Computed values

When the point defect H<sub>i</sub> in Sr<sub>3</sub>SiO<sub>5</sub> (strontium oxyorthosilicate) (space group P4/ncc) is calculated with derived from HSE06, and from the study of a defect (r²SCAN, against HSE06's band edges), the formation energy of H⁺ at hydrogen's donor level is 2.01 eV.